Simulation summary

r2SCAN+rVV10 gives an Ru monomer at an A step, the kind with square microfacets, on Ru(0001) (remark: the slab's magnetism may be an artefact) a relative energy of the lower-edge step site (terrace = 0) of -1.152 eV.
PBEsol gives a single Ir adatom at a densely packed step edge of Rh(100) a relative energy of the lower-edge step site (terrace = 0) of -0.534 eV.
r2SCAN+rVV10 gives a single adatom of Mo at a step of type A (square microfacet) on Co(0001) (remark: functionals disagree on its spin) a relative energy of the lower-edge step site (terrace = 0) of -0.813 eV.
RPBE predicts that an isolated Cu adatom at an Sb-alloyed A-type step edge on Cu(111) (Sb in alternate edge sites) (remark: the adatom is metastable, as it's lower once it enters or rearranges the surface; the added element's arrangement is assumed) has a relative energy of the lower-edge step site (terrace = 0) of -0.386 eV.